Simulation summary

YFeNi$_{2}$ (R$\bar{3}$m) by r2SCAN+SOC => magnetocrystalline anisotropy constant -1.29 MJ/m³, magnetocrystalline energy -0.16 meV per magnetic atom, spin magnetisation 0.64 T
NdCu4Al8 (I4/mmm) by r²SCAN => real permittivity ε′ at 633 nm -2.8, imaginary permittivity ε″ at 633 nm 32
AgFeV$_{2}$O$_{7}$ (P$\bar{1}$) by r2SCAN+U => density-of-states mass of conduction electrons 6.3 mₑ, 300 K effective density of conduction-band states N$_{C}$ 4e+20 per cm³, energy separation to the next conduction band of the same spin 0.00 eV, effective hole mass 4.1 mₑ, hole DOS mass m$_{dh}$ 6.7 mₑ, VB effective density of states at room temperature 4.3e+20 per cm³
SrAg$_{2}$SnGe (I4mm) by r²SCAN => 4d orbital population per Ag atom (occupied states) 9.8, Ag 4d-band center vs. E$_{F}$ (occupied states) -5.00 eV, 5s orbital population per Sn atom (occupied states) 1.6, Sn 5s-band center vs. E$_{F}$ (occupied states) -7.47 eV, 5p orbital population per Sn atom (occupied states) 3.3, Sn 5p-band center vs. E$_{F}$ (occupied states) -2.47 eV
FeVSbO$_{6}$ (P4$_{2}$nm) by r2SCAN+U => separation of the two highest valence bands in the VBM spin channel 0.00 eV
Fe$_{2}$P$_{2}$O$_{7}$ (ferrous pyrophosphate) (C2/m) by r2SCAN+U shifted to the HSE06 gap => refractive index extrapolated to infinite wavelength 1.50, electronic part of the relative permittivity (ε$_{el}$) 2.24, refractive index at 589 nm 1.51, zero-frequency electronic birefringence Δn(0) 0.031, Δn(589 nm) 0.035, Abbe value 47
TiIn (P4/mmm) by r²SCAN => slope of ln(magnetic moment) vs. ln(volume) 1.92, bulk modulus −V(∂P/∂V) 93.3 GPa
Sr4Ir3C5 (C2/m), 193Ir Mössbauer spectrum by r²SCAN => average Mössbauer isomer shift (IS) referenced to iridium metal 0.62 mm/s
C$_{6}$H$_{2}$ClLi$_{2}$N$_{9}$ (P1) by r2SCAN+rVV10 => ΔE$_{f}$ -0.34 eV/atom
CePt$_{2}$Al$_{2}$ (P4/nmm) by r²SCAN => 5d orbital population per Ce atom (occupied states) 2.1, Ce 5d-band center vs. E$_{F}$ (occupied states) -2.61 eV, 4f orbital population per Ce atom (occupied states) 1.1, Ce 4f-band center vs. E$_{F}$ (occupied states) -0.36 eV, 5d orbital population per Pt atom (occupied states) 9.0, Pt 5d-band center vs. E$_{F}$ (occupied states) -3.86 eV
Sr$_{3}$CaAl$_{8}$ (R3m) by r²SCAN => unscreened Drude plasma frequency ħω_p 5.34 eV, minimum unscreened ħω_p over polarizations 5.28 eV, lowest volume plasmon energy E$_{p}$ 12.68 eV, plasmonic quality factor −ε$_{1}$/ε$_{2}$ at 633 nm 0.46, solar absorptance of an opaque sample 35 %, daylight transmission at 10 nm thickness 29 %
Zr$_{2}$PdAu (Pmc2$_{1}$) by r²SCAN => elastic shear modulus 36.8 GPa, E-modulus 102 GPa, Poisson coefficient 0.38, density 10.2 g/cm^3, bulk modulus −V(∂P/∂V) 140 GPa, universal anisotropy index A^U 2.3